| Formula | Space group | Case | Method | Remark | Result |
|---|---|---|---|---|---|
| diamond cubic Si | Fd-3m | interstitial Hf, in its lowest form at each charge | HSE | the spin is unsure | hydrostatic strain-induced shift in formation energy for charge state q = 0 at ΔV/V = -1.5% 106 meV; hydrostatic strain-induced shift in formation energy for charge state q = 0 at ΔV/V = +1.5% -101 meV; E_f(ε) − E_f(0) for charge state q = 0, biaxial strain ε = -2% in the (001) plane, most favorable orientation 134 meV; E_f(ε) − E_f(0) for charge state q = 0, biaxial strain ε = +2% in the (001) plane, most favorable orientation -235 meV; E_form(ε = -1%) − E_form(ε = 0), uniaxial σ ∥ [110], q = 0, lowest-energy orientation 29 meV; E_form(ε = +1%) − E_form(ε = 0), uniaxial σ ∥ [110], q = 0, lowest-energy orientation -52 meV |
| a-In-Zn-O (cation ratio In:Zn = 1:2) | - | In atom (bonded to 5 O at 2.09 to 2.22 Å), undefected host, quenched structure no. 1 | r²SCAN | such values missed their lab check, which had only other elements; a learned potential made the glass; the sign means little, as η is near 1 | QCC C_Q for In-115 259 MHz; asymmetry parameter η of the electric field gradient tensor 0.94 |
| gas-phase reaction MoO2Br2 + NH3 → MoO2Br(NH2) + HBr | - | - | CCSD(T)//PBE0-D3(BJ) | not checked against measurements; the barrier from the reactants' complex may be much higher | enthalpy of activation at 298 K (one step, relative to separated reactants) 77.8 kJ mol⁻¹ |
| TiSi2(001) (Strukturbericht C54, clean surface) | - | surface Ti atom (bonded to 8 Si, and to F of the adsorbate; 0.1 Å above the adsorbate-free surface's top heavy atom; one of 2 alike) beside reacted F2 (split into 2 × F (on Ti)), coverage 0.64 × 10¹⁴ cm⁻² | RPBE ΔSCF on r2SCAN+rVV10 geometries | its lab check passed, but had no case like this; the thin slab distorts; the surface is metastable, as it has a lower form; other products may be lower | Ti 2p3/2 binding energy shift relative to the substrate peak 1.09 eV |
| Sc_Al + V_N complex at the (21-30)-plane 180° domain wall in wurtzite AlN | - | IDB* model, kink interval 2½ cells, step mechanism: kink motion, charge: +1, sites: (0.333, 0.667, 0) and (-0.333, 0.333, 0) in nonpolar parent cell coordinates, wall area per defect: 82 Å² | HSE06 on r2SCAN+rVV10 geometries | not checked against measurements | Eb of the pristine domain wall (same wall area) 1.011 eV |
| inward diffusion of F at the Si-terminated NiSi2(111) surface | - | 2.0 F atoms/nm², from its most stable site on the surface to that up to 2.58 Å deep | rev-vdW-DF2 | not checked against measurements; a whole plane shifted sideways, so it may depend on the slab's size; a lower route may have been missed | zero-point-exclusive overall barrier height 4.23 eV; ZPE-corrected barrier minus uncorrected barrier -0.01 eV; frequency factor at 300 °C 1.2e+12 s⁻¹ |
| surface reaction CH2CHCHCO(ads) + O(ads) → CHCHCHCO(ads) + OH(ads) on Rh(211) | - | - | optB88-vdW//rev-vdW-DF2 | the same calculation in rev-vdW-DF2 missed its lab check | reaction barrier referenced to the separately adsorbed reactants 1.35 eV |
| rutile-type TiO2 with 1 substitutional N on the O sublattice and 1 interstitial H per 8-formula-unit cell | - | minimum-energy configuration among those examined, no residual stress, sp. gr. Cm, rutile parent-cell axes (a ≤ b) | r2SCAN+rVV10 | not checked against measurements | cell parameter a 4.553 angstrom; cell parameter along the b axis 4.656 angstrom; lattice parameter c 2.959 angstrom; formula-unit volume 31.37 Å3; max. cell-angle deviation from 90° 0.3 degrees |
| bare RuAl(110) | - | surface Ru atom (bonded to 6 Al and 4 Ru, and to Ti of the adsorbate; 0.2 Å below the adsorbate-free surface's top heavy atom) beside intact adsorbed TiCl4, coverage 1.00 per nm² | r2SCAN+rVV10 | partly dissociated, with a bond stretched by over 18%; at best metastable, as a reacted form is lower | shortest Ru–Al bond length 2.54 angstrom; largest bonded Ru–Al distance 2.63 angstrom; smallest bond length d(Ru–Ru) 2.82 angstrom; largest bond length d(Ru–Ru) 2.94 angstrom; substrate–adsorbate bond distance d(Ru–Ti) 2.11 angstrom |
| RuCl2(CO) adsorbed on O-precovered Ru(0001) with 9.8 O atoms per nm² | - | supercell area of 1.02 nm² | optB88-vdW//rev-vdW-DF2 | the same calculation in rev-vdW-DF2 missed its lab check on clean surfaces; the layer rearranges into a higher form than its reference, and a lower one may exist; an adsorbed state may be short-lived | adsorption energy difference from the bare surface (positive if weaker) 1.51 eV |
| NH adsorbed on hydroxylated monoclinic HfO2(-111), with 2.3 terminal OH and 2.3 bridging OH per nm² | - | coverage 0.76 per nm², intact | rev-vdW-DF2//r2SCAN+rVV10 | not checked against measurements | adsorption energy E_ads (negative = exothermic) -2.23 eV |
| amorphous InGaZnO4 | - | O atom (bonded to 3 Ga; 2.42 Å from the defect) at an O vacancy holding one H (charge -1; as H on metal; the missing O was bonded to 1 In, 2 Ga and 1 Zn; nearest metals Ga at 2.0 Å, Zn at 2.0 Å, Ga at 2.2 Å, In at 2.4 Å and Zn at 3.3 Å) | r²SCAN | not checked against measurements; a learned potential made the glass; it may ionize in a larger cell; metals trap two of the electrons, and in HSE06 such forms are almost never as stable as charge +1; without the cell's charged background, about 0.2 eV higher per unit of positive charge; with the core hole its sign may differ | initial-state O 1s core-level binding energy shift relative to the O average in the defect-free film 0.66 eV; initial-state O 1s core-level binding energy shift relative to the same atom in the defect-free structure -0.07 eV |
| amorphous SiO2 | - | reaction Si-O + H2S → Si-SH + H-O of one molecule with one Si-O bond, at one 1.61 Å bond picked as typical, with the attacked Si bonded to 4 O, and the leaving O to 2 Si at an angle of 158° to the bond | PBE0-D3(BJ) on r2SCAN+rVV10 geometries | a learned potential made the glass | calculated band gap at Γ of the host cell before the molecule is added 8.24 eV; calculated Γ–Γ gap of the periodic cell at the reactant-complex geometry 6.13 eV; calculated transition-state band gap at Γ 6.14 eV; calculated product-state energy gap of the cell at the Gamma point 6.73 eV |
| hydroxylated α-Al2O3 (0001) facet with bridge-bonded OH at a surface concentration of 15.3/nm² | - | surface O atom (bonded to 2 Al, and to In of the adsorbate; accepting an H bond from O; level with the adsorbate-free surface's top heavy atom) beside the adsorbed product of the step O-H* + InMe3 → O-InMe2* + CH4, coverage 0.73 × 10¹⁴ cm⁻² | r2SCAN on r2SCAN+rVV10 geometries | the product may have lower forms | ground-state Bader charge of O -1.51 e; final-state Bader charge of O, including the core-hole charge -0.88 e |
| gas-phase dissociative ionization e⁻ + ZrCpMe → ZrMe + Cp⁺ + 2 e⁻ | - | - | PBE0-D3(BJ)//ωB97X-D3(BJ) | not checked against measurements; a ground state's spin is unsure | thermodynamic energy threshold E_thr at 0 K 12.86 eV |
| reaction Ta(N(CH3)2)2* → Ta(CH3NCH2)(N(CH3)2)* + H* on Al-terminated Al3Ta(110) | - | - | RPBE//rev-vdW-DF2 | the barrier may be too low, as DFT didn't follow the whole path | activation energy from the adsorbed reactant 0.37 eV |
| the gas-phase insertion RuOF4 + SiH2 → RuO(SiH2F)F3 | - | - | ωB97X-D3(BJ) | a species has a lower, rearranged form | d(Ru–F) of the broken bond in the product 3.18 angstrom; Mayer bond order of the broken Ru-F bond in the product 0.00; newly formed Ru–Si bond distance in the product 2.42 angstrom; Mayer bond index for the Ru-Si bond formed in the product 0.79; newly formed Si–F bond distance in the product 1.58 angstrom; Mayer bond index for the Si-F bond formed in the product 1.15 |
| clean TiN (100) facet | - | reaction Mo(C6H6)2 → C12H11Mo* + H* (by C-H scission, on the surface's metal atoms) at a full inhibitor layer of acetic acid (bound by AcOH → C2H3O2* + ½ H2; 5.6 per nm²), lateral cell area 1.78 nm², under 10 Pa of gas | transition-state theory on r2SCAN+rVV10 | not checked against measurements; a structure isn't fully relaxed; from a constrained structure, not a true saddle; the final products' energy is unknown; with estimated vibrations | log10(net TOF / s⁻¹) at 150 °C, without competing reactions -46.4; log10(net TOF / s⁻¹) at 250 °C, without competing reactions -37.5; log10(net TOF / s⁻¹) at 350 °C, without competing reactions -31.5 |
| gaseous Al(Me-amd) | - | name: (N,N'-dimethylacetamidinato)aluminium | ωB97M-V//ωB97X-D3(BJ) | not checked against measurements; the ion is at best metastable | VDE (anion) 0.30 eV |
| the aqueous cleavage of the Si-H bond of SiH(SiH3)2-H (a cluster model of silicon) by water | - | 1 further explicit water, in pure water, direct path with no adduct | DLPNO-CCSD(T)/CBS//B3LYP-D4 plus ωB97M-V/SMD solvation | this method missed its lab check | relative Gibbs energy of the pre-reactive complex (25 °C, separated reactants as zero) 21.8 kJ mol⁻¹; ΔG‡ vs. separated reactants (Si–O formation, Si–H cleavage, 2 H transfers, 25 °C) 176.9 kJ mol⁻¹; product-complex free energy at 25 °C, referenced to the free reactants -20.9 kJ mol⁻¹ |
| 180° ferroelectric domain wall lying in the (11-20) plane of wurtzite Al0.583Sc0.208Y0.208N | - | armchair inversion domain boundary, single random configuration of 240 sites | LDA on r2SCAN+rVV10 geometries | not checked against measurements | domain wall formation energy per unit area 176 mJ/m²; mean Eb for domain wall motion by one step, wall kept flat 124 mJ/m² |
| the aqueous cleavage of the Ge-Si bond of GeH2(SiH3)-SiH3 (a cluster model of SiGe) by H2F3⁻ | - | 3 further explicit waters, etchant at 1 mol/L, direct path with no adduct | ωB97M-V/C-PCM//B3LYP-D4 | this method missed its lab check; ωB97M-V's barriers for Ge and SiGe are far above those from measured etch rates | largest free energy barrier at 25 °C measured from the reactants or any preceding minimum 179.9 kJ mol⁻¹; log₁₀(k_TST/s⁻¹) per bond (25 °C, [etchant] = 1 M) -18.7 |
| wurtzite AlN containing 16.7 at.% yttrium relative to total cations | - | uniform switching path through layered-hexagonal, (0001) film, ε_biax = +2%, one quasirandom Al40Y8N48 cell | GGA-PBEsol | - | switched charge density along c divided by two (Ps) 107.9 μC/cm2 |
| the gas-phase ion-pair formation e⁻ + TaOCl2 → TaOCl⁺ + Cl⁻ + e⁻ | - | - | ωB97M-V//ωB97X-D3(BJ) | not checked against measurements | thermodynamic energy threshold E_thr at 0 K 9.64 eV |